DFT results

compound & system & method & remark & result \\
\hline
orthorhombic (Pca2_1) Hf0.5Zr0.5O2(001) ferroelectric capacitor with W(110) electrodes at zero bias & 8 cation planes thick, ordered alloy, bcc W strained to fit the film, abrupt single-domain model, polarization counted from cubic fluorite, with 1/2 O removed and 1/2 N added for each outermost cation at its top interface, polarized toward the top interface, at the interface that the polarization points toward & r2SCAN+rVV10 & not checked against measurements; the film reconstructed here & interfacial separation (outermost film cations to first electrode plane) 2.57 Å; buckling of the first electrode layer 0.32 Å; Q_Bader/A of the electrode's nearer half 1.70 e/nm²; mean Bader charge q_Bader of the film's outermost N -1.56 e; mean Bader charge q_Bader of the film's outermost O -1.27 e; maximum height of the film's N atoms above its outermost cation plane 1.33 Å \\
tetragonal (P4mm) BaTiO3(001) sandwiched between short-circuited Cr(001) electrodes & 16 cation planes thick, ending in TiO2 below and BaO above, bcc Cr strained to fit the film, single domain, polarized away from the top interface, reached by spontaneous reversal from the opposite polarity, at the interface that the polarization points away from & r2SCAN+rVV10 & not checked against measurements & interfacial separation (outermost film cations to first electrode plane) 2.56 Å; buckling of the first electrode layer 0.40 Å; Q_Bader/A of the electrode's nearer half 2.02 e/nm²; mean Bader charge q_Bader of the film's outermost O -1.25 e; maximum height of the film's O atoms above its outermost cation plane 0.61 Å \\